{"compound": "indium monosulfide", "space_group": "P63/mmc, hexagonal", "system": "at the lattice parameters of InSe", "method": "PBE+D3(BJ)", "hole mass (harmonic mean over directions) [m_e]": 0.264, "shear modulus (Hill average) [GPa]": 9.89, "Young's modulus (Hill average) [GPa]": 22.70, "elastic constant C11 [GPa]": 54.77, "elastic constant C12 [GPa]": 11.74}
{"compound": "SnSSe", "space_group": "P-3m1, trigonal", "system": "(0001) in-plane biaxial strain of +1.5%", "method": "r2SCAN+rVV10", "remark": "doubtful", "hole mass (harmonic mean over directions) [m_e]": 0.537}
{"compound": "molybdenum(VI) oxide", "system": "free-standing 2D crystal, in-plane strain: +0.75%, biaxial", "method": "PBEsol", "hole mass (harmonic mean over directions) [m_e]": 1.196, "energy relative to the unstrained cell [meV/atom]": 0.600, "mean in-plane stress, positive in tension [N/m]": 1.229}
{"compound": "KMgYH6", "space_group": "P3m1", "method": "r2SCAN", "hole mass (harmonic mean over directions) [m_e]": 0.432}
{"compound": "Ge3HfSn2O9", "space_group": "P4mm, tetragonal", "method": "PBE", "hole mass (harmonic mean over directions) [m_e]": 1.703}
{"compound": "Li2BiNbO6", "space_group": "R-3, rhombohedral", "method": "r2SCAN", "hole mass (harmonic mean over directions) [m_e]": 2.117}
{"compound": "hexagonal cadmium selenide", "system": "external pressure of 4 GPa", "experiment": "CdSe (P63mc) at ambient pressure: hole mass 0.6 m_e (density-of-states)", "method": "LDA", "hole mass (harmonic mean over directions) [m_e]": 0.150}
{"compound": "GaB3N3P", "space_group": "Pmm2, orthorhombic", "method": "PBE+D3(BJ)", "hole mass (harmonic mean over directions) [m_e]": 0.609}
{"compound": "Ga4TeSeS2", "system": "sheet, +2% biaxial strain in its plane", "method": "r2SCAN+D3(BJ)", "hole mass (harmonic mean over directions) [m_e]": 0.234, "energy relative to the unstrained cell [meV/atom]": 7.024, "mean in-plane stress, positive in tension [N/m]": 1.829}
{"compound": "ScInSi2O7", "space_group": "C2, monoclinic", "system": "(010)-plane biaxial strain: +2%, cell clamped out of plane", "method": "PBEsol", "remark": "doubtful", "hole mass (harmonic mean over directions) [m_e]": 2.317}
{"compound": "BAl5N5P", "space_group": "P3m1, trigonal", "system": "+0.8% strain applied along the [0001] axis", "method": "LDA", "hole mass (harmonic mean over directions) [m_e]": 0.397, "energy relative to the unstrained cell [meV/atom]": 0.650, "uniaxial stress, positive in tension [GPa]": 2.827}
{"compound": "Mg2Zn3O5", "space_group": "R3m, rhombohedral", "system": "external pressure of 1.5 GPa", "method": "PBEsol", "hole mass (harmonic mean over directions) [m_e]": 0.800}
{"compound": "Hf2ZrS6", "space_group": "R-3, rhombohedral", "method": "PBE+D3(BJ)", "hole mass (harmonic mean over directions) [m_e]": 0.641}
{"compound": "cubic double perovskite Sr2GaSbO6", "method": "PBEsol", "remark": "doubtful", "hole mass (harmonic mean over directions) [m_e]": 0.942}
{"compound": "W5S6Se4", "space_group": "Cm, monoclinic", "system": "(001) in-plane biaxial strain of -2.4%", "method": "GFN1-xTB (tight binding)", "hole mass (harmonic mean over directions) [m_e]": 0.624, "energy relative to the unstrained cell [meV/atom]": 9.188, "mean in-plane stress, positive in tension [GPa]": -3.803}
{"compound": "InGaSe2", "space_group": "P-6m2, hexagonal", "system": "(0001) in-plane biaxial strain of -1.6%", "method": "GLLB-SC", "hole mass (harmonic mean over directions) [m_e]": 0.361}
{"compound": "gallium(II) sulfide", "space_group": "R-3m, rhombohedral", "system": "(0001) in-plane biaxial strain of +1.2%", "method": "LDA", "hole mass (harmonic mean over directions) [m_e]": 0.330, "energy relative to the unstrained cell [meV/atom]": 2.605, "mean in-plane stress, positive in tension [GPa]": 1.648}
{"compound": "Ruddlesden-Popper strontium orthostannate", "space_group": "I4/mmm, tetragonal", "system": "(001) in-plane biaxial strain of -0.5%", "method": "PBEsol", "hole mass (harmonic mean over directions) [m_e]": 1.317, "energy relative to the unstrained cell [meV/atom]": 0.624, "mean in-plane stress, positive in tension [GPa]": -1.145}
{"compound": "RbLuAsI", "space_group": "R3m, rhombohedral", "method": "PBEsol", "hole mass (harmonic mean over directions) [m_e]": 0.749, "shear modulus (Hill average) [GPa]": 16.36, "Young's modulus (Hill average) [GPa]": 41.28, "elastic constant C11 [GPa]": 56.26, "elastic constant C12 [GPa]": 18.80}
{"compound": "Li2CdSiSe4", "space_group": "I-4", "system": "+2.4% biaxial strain in the (001) plane, other dimensions held", "method": "LDA", "hole mass (harmonic mean over directions) [m_e]": 0.865}
{"compound": "InAlO3", "space_group": "R32, rhombohedral", "method": "PBE", "remark": "doubtful", "hole mass (harmonic mean over directions) [m_e]": 1.886}
{"compound": "La4N3F3", "space_group": "P2/m, monoclinic", "system": "(001) in-plane biaxial strain of -1.5%", "method": "PBE", "remark": "doubtful", "hole mass (harmonic mean over directions) [m_e]": 1.575}
{"compound": "MgCd2Zn2Te5", "space_group": "Imm2, orthorhombic", "system": "(001) in-plane biaxial strain of +2%", "method": "LDA", "hole mass (harmonic mean over directions) [m_e]": 0.210}
{"compound": "Na3LiAl4O8", "space_group": "C2, monoclinic", "system": "at the lattice parameters of LiCu3Al4O8", "method": "r2SCAN", "hole mass (harmonic mean over directions) [m_e]": 2.441}
{"compound": "karrooite (MgTi2O5)", "space_group": "Cmcm", "system": "+1% biaxial strain in the (100) plane", "method": "PBEsol", "remark": "doubtful", "hole mass (harmonic mean over directions) [m_e]": 1.092}
{"compound": "AgLiTaNbO6", "space_group": "R3, rhombohedral", "system": "at the lattice parameters of NaLiTaNbO6", "method": "PBEsol", "hole mass (harmonic mean over directions) [m_e]": 2.059}
{"compound": "TaNbO5", "space_group": "Pm, monoclinic", "system": "(001) in-plane biaxial strain of +3%", "method": "PBEsol", "remark": "doubtful", "hole mass (harmonic mean over directions) [m_e]": 2.271, "energy relative to the unstrained cell [meV/atom]": 34.63}
{"compound": "CsKO", "space_group": "F-43m", "method": "PBE+D3(BJ)", "hole mass (harmonic mean over directions) [m_e]": 2.365, "elastic constant C11 [GPa]": 68.93, "elastic constant C12 [GPa]": 10.14, "elastic constant C44 [GPa]": -1.53}
{"compound": "Bi2PbTiO6", "space_group": "Pmm2, orthorhombic", "method": "PBEsol", "remark": "doubtful", "hole mass (harmonic mean over directions) [m_e]": 1.093}
{"compound": "MgBiVO5", "space_group": "P21/c", "system": "+0.8% biaxial strain in the (001) plane", "method": "PBEsol", "remark": "doubtful", "hole mass (harmonic mean over directions) [m_e]": 2.913}
{"compound": "ScIn2AlN4", "space_group": "P-42m, tetragonal", "method": "r2SCAN", "remark": "doubtful", "hole mass (harmonic mean over directions) [m_e]": 1.491}
{"compound": "Al4PAs3", "space_group": "Cm, monoclinic", "method": "rSCAN", "hole mass (harmonic mean over directions) [m_e]": 0.289}